Calculated properties

K2MgI2Br2 (space group C2/m) was studied in r²SCAN with spin–orbit coupling, where its spin-orbit-induced spin splitting in the valence band equals 0.00 meV, its linear spin-splitting coefficient for holes equals 0.00 eV Å, its conduction band spin-splitting energy equals 0.00 meV and its coefficient α of the linear-in-k spin splitting in the conduction band equals 0.00 eV Å.
ordered Mg0.5Cd0.5Te (space group Pm) was studied in HSE06, where its calculated Eg equals 2.11 eV.
Within r2SCAN, ZrMn4As2 (space group P42/mnm) is found to have a Zr 4d contribution to N(EF) in states per eV per Zr atom of 1.14, a Mn 3d contribution to N(EF) in states per eV per Mn atom of 0.82, an As 4s contribution to N(EF) in states per eV per As atom of 0.007 and an As 4p contribution to N(EF) in states per eV per As atom of 0.099.
Ag4BrCl6 (space group Cm) was studied in HSE06, where its calculated Eg equals 0.35 eV.
Within r²SCAN+rVV10, Rb5AuBi2 (space group R-3m) is found to have a mean Bader charge on rubidium atoms of 0.70 e, a mean Bader charge on gold atoms of -0.86 e and a mean Bader charge on bismuth atoms of -1.31 e.
Within r2SCAN, Y2AuGe (space group Amm2) is found to have a distance between the nearest gold and germanium atoms of 2.82 Å and a distance between the nearest yttrium and gold atoms of 3.01 Å.
ordered Cs0.5K0.5Po (space group P-6m2) was studied in r²SCAN+rVV10, where its average volume per atom equals 50.9 A^3/atom.
Within r²SCAN+U, SrCa7Mn6Ti2O20 (space group P1) is found to have a distance between the nearest titanium and oxygen atoms of 1.77 Å, a distance between the nearest manganese and oxygen atoms of 1.89 Å, a distance between the nearest calcium and oxygen atoms of 2.24 Å and a distance between the nearest strontium and oxygen atoms of 2.49 Å.